Calculated properties

Q: What does HSE06 on r²SCAN geometries give for a Ga atom (with a share of the trapped electrons; neighbours O at 1.81, 1.84, 1.85 and 1.85 Å; nearest metal Ga at 2.80 Å; 2.34 Å from the defect) at an O vacancy (charge 0; the missing O was bonded to 2 Ga and 2 Zn; nearest metals Zn at 1.6 Å, Ga at 1.6 Å, Zn at 2.2 Å, Ga at 2.3 Å and Ga at 3.2 Å) in a-Ga-Zn-O (cation ratio Ga:Zn = 5:1) (remark: such values missed their lab check; a learned potential made the glass)?
A: The nuclear quadrupole coupling constant C_Q of ⁷¹Ga is 28.8 MHz and the η (EFG) is 0.48.